Computed values

Q: What does r2SCAN+rVV10 with HSE06 band edges give for a Pnma P2O5(100)/F-43m GaAs(110) stack?
A: The band offset VBM(film) − VBM(substrate) is -5.88 eV and the band offset CBM(film) − CBM(substrate) is 0.417 eV.

Q: What does r2SCAN+rVV10 with HSE06 band edges give for a P2_1/c NdS2(100)/Fm-3m GeTe(100) stack (remark: 4f levels left out)?
A: The band offset VBM(film) − VBM(substrate) is -1.63 eV and the band offset CBM(film) − CBM(substrate) is -0.896 eV.

Task: estimate the r2SCAN+rVV10 with HSE06 band edges result for a Pmn2_1 Ag3AsS4(010)/I4_1/a CaZnF4(112) stack.
Answer: band offset VBM(film) − VBM(substrate) 3.95 eV and band offset CBM(film) − CBM(substrate) -2.28 eV

Task: estimate the r2SCAN+rVV10 with HSE06 band edges result for a P4/nmm ThOS(001)/Fm-3m CaS(100) stack.
Answer: band offset VBM(film) − VBM(substrate) 0.0232 eV and band offset CBM(film) − CBM(substrate) -1.52 eV

Q: What does r2SCAN+rVV10 with HSE06 band edges give for a F-43m ZnS(110)/Fm-3m CeO2(110) stack?
A: The band offset VBM(film) − VBM(substrate) is 1.76 eV and the band offset CBM(film) − CBM(substrate) is 1.69 eV.

Task: estimate the r2SCAN+rVV10 with HSE06 band edges result for an I-42m Ag2BaGeS4(001)/I4/mmm Ba2SnO4(001) stack.
Answer: band offset VBM(film) − VBM(substrate) 1.09 eV and band offset CBM(film) − CBM(substrate) -1.71 eV

Q: What does r2SCAN+rVV10 with HSE06 band edges give for a P4_2/mnm MgH2(100)/Fm-3m MgO(100) stack?
A: The band offset VBM(film) − VBM(substrate) is 0.296 eV and the band offset CBM(film) − CBM(substrate) is -1.52 eV.

Q: What does r2SCAN+rVV10 with HSE06 band edges give for P4/nmm PrOI(001) on F-43m AlAs(110) (remark: 4f levels left out)?
A: The band offset VBM(film) − VBM(substrate) is -1.12 eV and the band offset CBM(film) − CBM(substrate) is 1.22 eV.

Task: estimate the r2SCAN+rVV10 with HSE06 band edges result for a R-3m RbNdSe2(10-14)/P4mm BaTiO3(100) stack (remark: 4f levels left out).
Answer: band offset VBM(film) − VBM(substrate) 2.32 eV and band offset CBM(film) − CBM(substrate) 1.55 eV

Task: estimate the r2SCAN+rVV10 with HSE06 band edges result for a Pbca PdS2(001)/P-4m2 AlInP2(112) [zincblende (110)] stack, lattice match 2.
Answer: band offset VBM(film) − VBM(substrate) 0.850 eV and band offset CBM(film) − CBM(substrate) -0.431 eV

Q: What does r2SCAN+rVV10 with HSE06 band edges give for P-3m1 Ho2O2Se(0001) on R-3m Bi2Se3(0001) (remark: 4f levels left out)?
A: The band offset VBM(film) − VBM(substrate) is 0.754 eV and the band offset CBM(film) − CBM(substrate) is 3.50 eV.

Task: estimate the r2SCAN+rVV10 with HSE06 band edges result for a Pm-3m SrMnO3(100)/Pm-3m SrTiO3(100) stack.
Answer: band offset VBM(film) − VBM(substrate) 0.0553 eV and band offset CBM(film) − CBM(substrate) -1.33 eV

Q: What does r2SCAN+rVV10 with HSE06 band edges give for a P6_3/mmc BN(0001)/R-3m KErTe2(10-14) stack (remark: 4f levels left out)?
A: The band offset VBM(film) − VBM(substrate) is -2.25 eV and the band offset CBM(film) − CBM(substrate) is 1.62 eV.

Q: What does r2SCAN+rVV10 with HSE06 band edges give for a P-4m2 Si3Ge(112) [diamond structure (110)]/R-3c LaAlO3(10-14) stack?
A: The band offset VBM(film) − VBM(substrate) is 4.74 eV and the band offset CBM(film) − CBM(substrate) is 0.318 eV.

Task: estimate the r2SCAN+rVV10 with HSE06 band edges result for I-42d ZnSnP2(100) on Pm-3m SrTiO3(100), fit 2.
Answer: band offset VBM(film) − VBM(substrate) 0.880 eV and band offset CBM(film) − CBM(substrate) -0.738 eV

Q: What does r2SCAN+rVV10 with HSE06 band edges give for a R-3m Sb2Te3(0001)/Fd-3m Si(110) stack, lattice match 3?
A: The band offset VBM(film) − VBM(substrate) is 0.524 eV and the band offset CBM(film) − CBM(substrate) is -0.380 eV.

Q: What does r2SCAN+rVV10 with HSE06 band edges give for a Pnna BiNbO4(010)/P6_3mc ZnO(11-20) stack?
A: The band offset VBM(film) − VBM(substrate) is -0.588 eV and the band offset CBM(film) − CBM(substrate) is 1.03 eV.

Task: estimate the r2SCAN+rVV10 with HSE06 band edges result for a F-43m YPtSb(110)/I-42d CuGaSe2(110) stack.
Answer: band offset VBM(film) − VBM(substrate) 0.977 eV and band offset CBM(film) − CBM(substrate) 0.256 eV

Task: estimate the r2SCAN+rVV10 with HSE06 band edges result for a Cmc2_1 Bi2GeO5(100)/F-43m ZnSe(110) stack.
Answer: band offset VBM(film) − VBM(substrate) -1.91 eV and band offset CBM(film) − CBM(substrate) -0.715 eV

Q: What does r2SCAN+rVV10 with HSE06 band edges give for a C2/m BaBiO3(10-1)/F-43m InP(110) stack?
A: The band offset VBM(film) − VBM(substrate) is 1.21 eV and the band offset CBM(film) − CBM(substrate) is 0.418 eV.

Task: estimate the r2SCAN+rVV10 with HSE06 band edges result for Pmc21 AlGaN2(100) [wurtzite (11-20)] on P2/c Lu2WO6(101), fit 2.
Answer: band offset VBM(film) − VBM(substrate) 1.18 eV and band offset CBM(film) − CBM(substrate) 0.830 eV

Q: What does r2SCAN+rVV10 with HSE06 band edges give for a R-3m CaCN2(01-12)/R-3m Sb2Te2Se(0001) stack?
A: The band offset VBM(film) − VBM(substrate) is -0.826 eV and the band offset CBM(film) − CBM(substrate) is 3.82 eV.

Task: estimate the r2SCAN+rVV10 with HSE06 band edges result for P-62m CaAgP(10-10) on Fd-3m Ge(111).
Answer: band offset VBM(film) − VBM(substrate) 0.143 eV and band offset CBM(film) − CBM(substrate) -0.386 eV

Task: estimate the r2SCAN+rVV10 with HSE06 band edges result for an I23 Bi12SiO20(100)/R-3m B(01-12) stack, lattice match 2.
Answer: band offset VBM(film) − VBM(substrate) -2.40 eV and band offset CBM(film) − CBM(substrate) -1.08 eV

Task: estimate the r2SCAN+rVV10 with HSE06 band edges result for an I4/mmm Ba2ZrO4(110)/P4_2/mnm TiO2(110) stack, lattice match 2.
Answer: band offset VBM(film) − VBM(substrate) 0.196 eV and band offset CBM(film) − CBM(substrate) 1.43 eV

Task: estimate the r2SCAN+rVV10 with HSE06 band edges result for a F-43m AlAs(111)A/F-43m InP(111)B stack, lattice match 3.
Answer: band offset VBM(film) − VBM(substrate) -0.200 eV and band offset CBM(film) − CBM(substrate) 0.398 eV

In the lab, the interface of Ge with ZrO2 shows a valence band offset of 3.36 eV (Ge's edge is the higher, PLD film, XPS) and a conduction band offset of 1.76 eV (in size, XPS).
Task: estimate the r2SCAN+rVV10 with HSE06 band edges result for Fd-3m Ge(111) on P42/nmc ZrO2(100), fit 2.
Answer: band offset VBM(film) − VBM(substrate) 4.00 eV and band offset CBM(film) − CBM(substrate) -1.02 eV

Q: What does r2SCAN+rVV10 with HSE06 band edges give for Pnma CaSc2O4(001) on P213 FeSi(100)?
A: The band offset VBM(film) − VBM(substrate) is -2.78 eV and the band offset CBM(film) − CBM(substrate) is 0.961 eV.

Q: What does r2SCAN+rVV10 with HSE06 band edges give for I-4 ZnAl2Te4(001) on P42/mnm GeO2(110), fit 2?
A: The band offset VBM(film) − VBM(substrate) is 3.84 eV and the band offset CBM(film) − CBM(substrate) is 2.29 eV.

Task: estimate the r2SCAN+rVV10 with HSE06 band edges result for a Pnma Sr2Sn(101)/P4_2/mnm TiO2(101) stack, lattice match 2.
Answer: band offset VBM(film) − VBM(substrate) 2.57 eV and band offset CBM(film) − CBM(substrate) -0.279 eV

Task: estimate the r2SCAN+rVV10 with HSE06 band edges result for a Pca2_1 PtGeSe(010)/F-43m ZnTe(100) stack.
Answer: band offset VBM(film) − VBM(substrate) -0.156 eV and band offset CBM(film) − CBM(substrate) -1.29 eV

Q: What does r2SCAN+rVV10 with HSE06 band edges give for a C2/c Ta2O5(100)/I-42d AgAlS2(103) stack?
A: The band offset VBM(film) − VBM(substrate) is -2.54 eV and the band offset CBM(film) − CBM(substrate) is -1.05 eV.